Computed values

With HSE06 hybrid DFT, we obtain for In2AsSb in Cm (remark: doubtful: the k-mesh, or the interpolation on it, may be too coarse) a calculated HOMO-LUMO energy gap ΔEHL of 0.079 eV. Calculations on a neutral germanium-site vacancy (site 7 of 8) in monoclinic Ti₂PtPdGe₂ in Pm (48-atom supercell) with HSE06 hybrid DFT yield a calculated HOMO-LUMO energy gap ΔEHL of 0.000 eV. With GW (G0W0@r2SCAN), we obtain for mercury substituting for thallium in trigonal CsTlTe in P3m1 (substitution level 1/9) a calculated HOMO-LUMO energy gap ΔEHL of 0.985 eV. With M06-SX, we obtain for As substituting for Zn (site 1 of 8) in ZnS in P3m1 (1 in 24) (remark: doubtful: the run may have ended in a false, metastable or unconverged electronic or spin state) a calculated HOMO-LUMO energy gap ΔEHL of 0.780 eV. With DSH, we obtain for gold substituting for boron (site 1 of 2) in hexagonal boron nitride in P6̄m2 (with 5.56% gold) a calculated HOMO-LUMO energy gap ΔEHL of 3.083 eV, a total magnetic moment per cell of 2 Bohr magnetons and a largest atomic spin magnetic moment of 0.335 Bohr magnetons. Calculations on O substituting for S in Cd4SSe2Te in Amm2 (1 in 4) with TM yield a calculated HOMO-LUMO energy gap ΔEHL of 0.000 eV. With TM, we obtain for Pb substituting for In (site 3 of 4) in In4Al3P3As4 in Cm (1 in 12) a calculated HOMO-LUMO energy gap ΔEHL of 0.000 eV. Calculations on a neutral hydrogen self-interstitial in tetragonal BaMgAsH in P4/nmm (32-atom supercell) with revPBE0 yield a calculated HOMO-LUMO energy gap ΔEHL of 1.520 eV, a total magnetic moment per cell of 0.999 Bohr magnetons and a largest atomic spin magnetic moment of 0.218 Bohr magnetons. Calculations on ruthenium substituting for aluminum in rhombohedral perovskite lanthanum aluminate (with 25% ruthenium) with M05 yield a calculated HOMO-LUMO energy gap ΔEHL of 2.577 eV, a total magnetic moment per cell of 1 Bohr magnetons and a largest atomic spin magnetic moment of 0.822 Bohr magnetons. With BLYP, we obtain for oxygen substituting for phosphorus in monoclinic In₄NPAs₂ in Pm (substitution level 1/4) a calculated HOMO-LUMO energy gap ΔEHL of 0.000 eV. With LC-ωPBE, we obtain for a neutral copper self-interstitial in monoclinic BaCuCoF₆ in C2 (27-atom supercell) a calculated HOMO-LUMO energy gap ΔEHL of 5.757 eV, a total magnetic moment per cell of 11 Bohr magnetons and a largest atomic spin magnetic moment of 2.703 Bohr magnetons. With DD-RSH-CAM, we obtain for germanium substituting for boron in rhombohedral Be₂H₄BNO₃F₂ in R3 (substitution level 1/4) a calculated HOMO-LUMO energy gap ΔEHL of 5.640 eV, a total magnetic moment per cell of 1 Bohr magnetons and a largest atomic spin magnetic moment of 0.152 Bohr magnetons. Calculations on vanadium substituting for copper (site 2 of 2) in kesterite Cu₂ZnGeTe₄ (substitution level 1/8) with r2SCAN meta-GGA (remark: doubtful: the moment doesn't fit the electron count, so bands are partly filled on this k-mesh) yield a calculated HOMO-LUMO energy gap ΔEHL of 0.000 eV. Calculations on a neutral selenium-site vacancy (site 3 of 5) in trigonal Cd₃Zn₃SSe₅ in P3m1 (36-atom supercell) with HSE06 hybrid DFT yield a calculated HOMO-LUMO energy gap ΔEHL of 1.807 eV. With DD-RSH-CAM, we obtain for fluorine substituting for oxygen (site 1 of 3) in Ruddlesden–Popper K₂SrTa₂O₇ (substitution level 1/14) a calculated HOMO-LUMO energy gap ΔEHL of 0.000 eV. Calculations on bismuth substituting for tellurium in tetragonal silver indium telluride in I4̄2d (substitution level 1/16) with r2SCAN meta-GGA yield a calculated HOMO-LUMO energy gap ΔEHL of 0.131 eV. Calculations on sulfur substituting for phosphorus (4-fold site) in hexagonal Ca₂AgZn₂P₃ in P6₃/mmc (substitution level 1/18) with BEEF-vdW yield a calculated HOMO-LUMO energy gap ΔEHL of 0.000 eV. With SCAN0, we obtain for copper substituting for gold in cubic Hf₃Au₂Al in Fd3̄m (substitution level 1/8) a calculated HOMO-LUMO energy gap ΔEHL of 0.000 eV. With HSE06 hybrid DFT, we obtain for a neutral S vacancy in Mo2SSe2Te in P-6m2 (36-atom cell) (remark: doubtful: the run may have ended in a false, metastable or unconverged electronic or spin state) a calculated HOMO-LUMO energy gap ΔEHL of 0.000 eV, a total magnetic moment per cell of 0.500 Bohr magnetons and a largest atomic spin magnetic moment of 0.149 Bohr magnetons. Calculations on tellurium substituting for vanadium in wolframite-type indium vanadate in P2/c (substitution level 1/4) with PBE0 yield a calculated HOMO-LUMO energy gap ΔEHL of 2.883 eV, a total magnetic moment per cell of 1 Bohr magnetons and a largest atomic spin magnetic moment of 0.820 Bohr magnetons. Calculations on sodium substituting for calcium in orthorhombic BaCaGe in Pnma (substitution level 1/8) with DFT (PBEsol) yield a calculated HOMO-LUMO energy gap ΔEHL of 0.000 eV. With DFT (PBEsol), we obtain for tellurium substituting for antimony (next to 2 Ga and 2 In) in monoclinic InGaAsSb in Cm (with 16.7% tellurium) a calculated HOMO-LUMO energy gap ΔEHL of 0.000 eV. With HSE06+D3(BJ), we obtain for Mg substituting for In in InGaSe3 in P21/m (1 in 8) a calculated HOMO-LUMO energy gap ΔEHL of 0.000 eV. With DFT (PBEsol), we obtain for gold substituting for titanium in ilmenite nickel titanate (substitution level 1/8) a calculated HOMO-LUMO energy gap ΔEHL of 0.000 eV.